Calculated properties

Crystal, Space group, System, Method, Remark, Result
"H at the Σ3 STGB (boundary plane (111), tilt axis [1-10]) in bcc Mo", -, number of solute atoms per unit GB area = 1.45 nm⁻², DFT-PBEsol, the same calculation in r2SCAN missed its lab check, segregation energy from its most stable site in bulk Mo (negative if bound) (most stable site) -0.98 eV
Sn_Mo with an adjacent S vacancy in freestanding single-layer 2H-MoS2, -, -, rev-vdW-DF2, such values missed their lab check, transition level above valence band (-1/-2) 1.91 eV; transition level below conduction band (-1/-2) -0.19 eV; transition level relative to the vacuum level (-1/-2) -4.25 eV
a free-standing (001) film of 2 cation layers cut from polar orthorhombic (Pca21) HfO2, -, "polar axis c, with 1 × (F⁻ added on the positive face and O replaced by F on the negative face) per 26 Å² cell, faces named by its polarization as cut", r2SCAN on r2SCAN+rVV10 geometries, "not checked against measurements; the film left that phase as it relaxed, and what it became depends on the search; rough, as the bare film leaves this phase", "energy change from the bare film (per pair of charges put on the faces, taking up HF and giving off H2O, negative if favorable) -1.709 eV"
amorphous InGaZnO4 of low density (5.53 g/cm³), -, "O atom (bonded to 2 Ga and 1 Zn at 1.80 to 2.03 Å), defect-free, quenched sample 1", HSE06 on r2SCAN geometries, such values missed their lab check; a learned potential made the glass, quadrupole coupling C_Q of ¹⁷O 4.81 MHz
"Si(100) slab with HBr uptake of 6.8 molecules per square nanometre, built from the bare p(2×2) surface with buckled dimers", -, surface unit cell of 1.18 nm², r2SCAN+rVV10, "a rebuilt layer, which a real surface needn't reach; from a provisional projection", mean H-Si ICOHP (added H bonded to 1 Si) -6.17 eV; mean H-Si bond order ICOBI (added H bonded to 1 Si) 0.91
FeSi-type CoSi, -, -, r2SCAN + Boltzmann transport, this method missed its lab check, "electron mean free path at 295 K, as ρλ over the phonon-limited resistivity 15.8 nm; current-weighted electron mean free path at 295 K 29.1 nm"
Ni3Ca2Ge2, Pmma, "r²SCAN geometry, b < c < a setting", DFT-r2SCAN, -, ballistic conductance per area (across the (001) plane) 0.139 ×10¹⁵ S/m²; ballistic conductance per area (across the (100) plane) 0.377 ×10¹⁵ S/m²; ballistic conductance per area (across the (010) plane) 0.496 ×10¹⁵ S/m²; ballistic conductance per area (across the (110) plane) 0.488 ×10¹⁵ S/m²; ballistic conductance per area (across the (101) plane) 0.280 ×10¹⁵ S/m²; ballistic conductance per area (across the (011) plane) 0.442 ×10¹⁵ S/m²
reaction Ir(EtCp)(cod)* → Ir(EtCp)* + cod* on Ir(111) precovered with 7.4 O per nm², -, "1.61 nm² cell, cod: 1,5-cyclooctadiene", harmonic transition-state theory on optB88-vdW//rev-vdW-DF2, "the same calculation in rev-vdW-DF2 missed its lab check on clean surfaces' barriers; DFT didn't follow the whole path; may be too fast, as any rise to the separated fragments isn't counted", "log10 of the reaction probability per collision from the gas (300 °C, if the layer doesn't block it) -5.5"